[r2SCAN] ordered AlAs0.875Sb0.125 (I-42m): volume = 24 Å³ per atom
[HSE06] AgPd2Mn (P4/mmm), 16 GPa: density of states within about 0.2 eV of the Fermi level = 0.196 states/eV per atom, spin polarisation near the Fermi level = -3.64 %, largest spin moment on one atom = 4.443 μB
[r2SCAN] NbPSe (P4/nmm): lowest optical phonon at the zone centre (negative if imaginary) = 64.30 cm⁻¹
[r2SCAN] NiAl2 (I4/mcm): formation energy = -0.5 eV per atom
[r2SCAN] ZnAuNi2 (P4/mmm): net magnetic moment = 0.2 μB per atom
[DD-r²SCANH] ordered Ga0.2Al0.8N (I-4), uniaxially strained by +1% along [110]: calculated band gap = 5.3 eV
[GW (G0W0@r²SCAN)] SnZrCu4S6 (Cm): calculated band gap = 0.5 eV
[LDA] TiMo2Se6 (P-31m): density of states within about 0.2 eV of the Fermi level = 0.488 states/eV per atom
[r²SCAN+SOC] SrCs2F4 (I4/mmm) (remark: doubtful): hole mass (harmonic mean over directions) = 4.461 m_e
[PBEsol] Ir6WTi (P-6m2): volume = 14 Å³ per atom
[MACE-MPA-0 (machine-learned potential)] Ni2CoTa3Si3 (P3m1): elastic constant C44 = 71.99 GPa, Poisson's ratio (Hill average) = 0.361, longitudinal speed of sound in a polycrystal = 5.258 km/s, transverse speed of sound in a polycrystal = 2.449 km/s, elastic Debye temperature = 332.0 K
[PBEsol] Ba4NiBiO8 (Cmmm): volume = 16 Å³ per atom
[HISS] Sr2PtIn3Ga4 (P-4m2) (remark: doubtful): density of states within about 0.2 eV of the Fermi level = 0.278 states/eV per atom
[r2SCAN] CaPbSeO6 (P312): bulk modulus = 103 GPa
[PET-OMAD-S (machine-learned potential)] CuIr5 (P4/mmm): formation energy = 0.0 eV per atom
[vdW-DF-C09] ZnCuLaGe2 (I-4m2): density of states within about 0.2 eV of the Fermi level = 0.433 states/eV per atom
[r2SCAN] Ga2AgMg6 (P-62m): density of states within about 0.2 eV of the Fermi level = 0.345 states/eV per atom
[HSE06+D3(BJ)] Sn2WS4Se2 (P-6m2): calculated band gap = 0.4 eV
[PBEsol] Ti3Ir (Fm-3m) (remark: not the ground state): density of states within about 0.2 eV of the Fermi level = 1.487 states/eV per atom, mean Fermi velocity = 3.164 10⁵ m/s, spin polarisation near the Fermi level = -4.16 %, shear modulus (Hill average) = 66.85 GPa, Young's modulus (Hill average) = 178.4 GPa, largest spin moment on one atom = 0.304 μB
[MACE-MPA-0 (machine-learned potential)] HfTe3 (P4/nmm): formation energy = -0.3 eV per atom
[rMS-RPBEl] AgSmTe2 (R-3m): density of states within about 0.2 eV of the Fermi level = 1.319 states/eV per atom, mean Fermi velocity = 1.665 10⁵ m/s, spin polarisation near the Fermi level = 76.77 %, largest spin moment on one atom = 5.324 μB
[r2SCAN] PtTi2Zr (Ama2), same cell size and shape as Ti2VPt: calculated band gap = 0.0 eV
[PBEsol] Al3Co6MoTa2 (P4/mmm): density of states within about 0.4 eV of the Fermi level = 0.680 states/eV per atom
[r2SCAN] ReMoTiS6 (P3m1), 2 GPa: density of states within about 0.2 eV of the Fermi level = 0.325 states/eV per atom, spin polarisation near the Fermi level = 52.70 %, largest spin moment on one atom = 0.473 μB